Calculated properties

Within DFT-r2SCAN, an O atom (bonded to 3 In and 1 Zn at 2.08 to 2.37 Å) in low-density a-InGaZnO4 (ρ = 5.24 g/cm³) (pristine, quenched model 5) (remark: such values missed their lab check; a learned potential made the glass) is found to have a ¹⁷O NMR quadrupolar coupling parameter C_Q of 4.02 MHz and a η_Q of 0.49.